Computed values

CuMg$_2$Zn$_3$ (P6$_3$/mmc) | DFT (r2SCAN) | formation energy from the elements: -0.2 eV/atom
Rb2NbO3(OH) (P1) | DFT (r2SCAN) | cell volume per atom: 16 Å3/atom
H$_8$Rh$_2$Ru (P4/mmm) | isotropic Eliashberg theory in r2SCAN | T$_c$ obtained from the isotropic Eliashberg equations with the r²SCAN functional: 0.0 K
Al$_2$MgS$_2$Te$_2$ (R$\bar{3}$m) | DFT (r2SCAN) | effective mass of electrons: 0.38 m0
Li5MgSi2 (P-4m2) | linear response in r2SCAN | λ$_{ep}$ (r2SCAN): 0.28
SrI2 (Pnma) | r2SCAN, of the electrons alone | optical birefringence: 0.032 | real part of the refractive index: 1.894; vs experimental value: SrI2 (Pbca): refractive index 2.05 (at 435 nm, Eu-doped scintillator, at emission maximum)
MoO$_6$W (P4mm) | r2SCAN+D4 | minimum eigenvalue of the hole effective-mass tensor: 1.10 m0 | VB1–VB2 splitting at the VBM: 0.07 eV
filled skutterudite CaOs4Sb12 (Im-3), element: Ca | PBEsol, harmonic | PBEsol frequency of the lowest zone-center optical mode (imaginary given as negative): 28 cm-1 | GGA-PBEsol frequency of the top Gamma-point phonon excluding the LO shift: 205 cm-1 | PBEsol frequency of the softest cell-doubling mode (negative values denote imaginary modes): 27 cm-1 | most negative phonon frequency (PBEsol, 0 if no imaginary modes): 0 cm-1 | maximum lattice vibrational frequency at the PBEsol level: 216 cm-1 | PBEsol mean phonon frequency ⟨ω⟩: 128 cm-1
Cu$_3$Ga$_8$V$_2$ (I$\bar{4}$3d) | DFT (r2SCAN) | magnetization M: 0.0 μB/atom
Ni2PtGa3 (Cmmm) | DFT (PBE) | ρ$_{calc}$: 9.21 g cm⁻³ | energy relative to competing phases: -3 meV per atom | atomisation energy per atom: 4.30 eV/atom | DOS(E$_F$): 0.39 per eV per atom
AlHg$_2$PSe$_2$ (Cc) | a calculation of effective masses (r2SCAN on HSE06's structure, without spin-orbit coupling) | ⟨m$_h$*⟩: 0.85 m0 | DOS effective mass of electrons m$_{de}$: 0.11 m0 | effective electron mass m$_n$* in the direction of lowest mass: 0.09 m0 | effective electron mass m$_n$* in the direction of largest mass: 0.14 m0 | splitting between the lowest and next conduction bands at the conduction band minimum: 1.06 eV | hole DOS mass: 3.39 m0
Mg$_6$N$_2$PSb (P4/mmm) | a calculation of effective masses (r2SCAN on HSE06's structure, without spin-orbit coupling) | minimum eigenvalue of the hole effective-mass tensor: 0.28 m0 | largest principal effective mass of holes: 15.99 m0 | VB1–VB2 splitting at the VBM: 0.00 eV | minimum interband spacing to the next-higher band over near-edge electron states: 0.00 eV | minimum splitting between the top two valence bands near the VBM: 0.00 eV | absolute CBM offset between spin channels: 0.00 eV